{"compound": "Ti2OF5", "space_group": "No. 44", "system": "substitutional vanadium on the titanium site, 1 in 8", "method": "HISS", "net spin magnetic moment per cell [μ_B]": 5}
{"compound": "ZrTiMo2C4", "space_group": "C2/m", "system": "(010) surface, 7.7 Å film", "method": "r2SCAN", "specific surface energy [J/m2]": 3.0}
{"compound": "CeNi2Al3", "space_group": "No. 191", "system": "substitutional potassium on the cerium site, 1 in 6", "method": "r2SCAN", "a [Å]": 5.299, "c-axis length [Å]": 3.999, "average of the 18 shortest interatomic distances from the doping site [Å]": 3.278, "atomic volume change ΔΩ/Ω_0 [%]": 1.267}
{"compound": "InCoSb", "space_group": "F-43m", "system": "neutral In interstitial, 24-atom cell, from the pure elements", "method": "r2SCAN+rVV10", "ΔE_f [eV]": 2.8}
{"compound": "YMoN3", "space_group": "No. 26", "method": "HSE06", "ΔH_f [eV per atom]": -0.9}
{"compound": "CrCo5As", "space_group": "No. 123", "system": "substitutional rhodium on the cobalt site (12-fold site), 1 in 20", "method": "TM", "remark": "doubtful", "DOS near E_F (about ±0.4 eV) [states/eV per atom]": 1.017, "spin polarization near the Fermi level [%]": -55.00, "net spin magnetic moment per cell [μ_B]": 6.799, "maximum site-projected spin moment [μ_B]": 1.589}
{"compound": "FeCoNi4", "space_group": "Pmm2", "method": "r2SCAN+rVV10", "remark": "doubtful: it includes the strain energy of another functional's geometry", "ΔH_f [eV per atom]": -0.1}
{"compound": "Mg2NiAl3", "space_group": "No. 194", "system": "neutral magnesium vacancy, 36-atom cell", "method": "BEEF-vdW", "DOS near E_F (about ±0.4 eV) [states/eV per atom]": 0.341}
{"compound": "(001)-oriented LiLaGe2 surface", "space_group": "No. 62", "system": "21.5 Å film", "method": "AM05", "work function [eV]": 3.0}
{"compound": "(11-20)-oriented CoPdGe2Si2 surface", "space_group": "No. 160", "system": "5.9 Å film", "method": "SG4", "remark": "doubtful: it includes the strain energy of another functional's geometry", "specific surface energy [J/m2]": 1.3}
{"compound": "Ti6Ag3Au5", "space_group": "No. 38", "method": "PBEsol", "average volume per atom [Å^3/atom]": 16}
{"compound": "(010)-oriented Mg3Ga2Al surface", "space_group": "No. 72", "system": "7.1 Å film", "method": "r2SCAN", "work function [eV]": 3.6}
{"compound": "ordered PtS1.5Se0.5", "system": "substitutional antimony on the sulfur site (site 3 of 3) in a sheet, 1 in 18", "method": "r2SCAN+D3(BJ)", "remark": "doubtful", "work function [eV]": 6.1}
{"compound": "(101)-oriented CaIr2Zn4 surface", "space_group": "No. 139", "system": "12.3 Å film", "method": "HSE06", "work function [eV]": 4.7}
{"compound": "Mg2HfTiO6", "space_group": "R3", "method": "r2SCAN", "mass per unit volume [g/cm^3]": 5.759, "mean nearest-neighbor separation [Å]": 1.964, "a [Å]": 5.156, "c-axis length [Å]": 27.88, "mean separation ⟨d⟩ between hafnium and its 6 closest neighbors [Å]": 2.081}
{"compound": "LiO2Cl", "space_group": "P42/ncm", "system": "sheet, 1 layer", "method": "PBEsol+D3(BJ)", "ionization energy [eV]": 4.4}
{"compound": "Y3O4Br", "space_group": "No. 63", "system": "substitutional iodine on the bromine site, 25% I", "method": "HSE06", "calculated largest spacing between adjacent energy levels near the Fermi level [eV]": 5.690, "calculated occupied-unoccupied gap [eV]": 5.690}
{"compound": "Ga6N2P3As", "space_group": "P3m1", "system": "neutral N vacancy (site 1 of 2), 36-atom cell", "method": "HSEsol", "remark": "doubtful", "net spin magnetic moment per cell [μ_B]": 1}
{"compound": "(001)-oriented Ca2MgO3 surface", "space_group": "No. 71", "system": "19.5 Å film", "method": "HSE06", "calculated VBM–CBM gap [eV]": 3.1}
{"compound": "Fe13Si2", "space_group": "C2/m", "method": "SevenNet-l3i5 (machine-learned potential)", "K_0 [GPa]": 169}
{"compound": "Y4Zn3Sn", "space_group": "No. 166", "system": "substitutional calcium on the yttrium site (next to 1 Sn, 6 Y and 7 Zn), 1 in 16", "method": "PBEsol", "energy of substitution [eV]": 0.3}
{"compound": "TiNbMo4Ru2", "space_group": "No. 166", "method": "HSE06", "remark": "doubtful: it includes the strain energy of another functional's geometry", "ΔH_f [eV per atom]": 0.1}
{"compound": "LaRu2AlO6", "space_group": "Pmn21", "system": "Y substituting for La, 1 in 4", "method": "r2SCAN", "DOS near E_F (about ±0.4 eV) [states/eV per atom]": 0.579}
{"compound": "Ca3LaSn12", "space_group": "No. 123", "system": "neutral tin-on-calcium antisite defect (site 2 of 2), 32-atom cell, from the pure elements", "method": "AM05", "remark": "doubtful: it includes the strain energy of another functional's geometry", "ΔE_f [eV]": 2.0}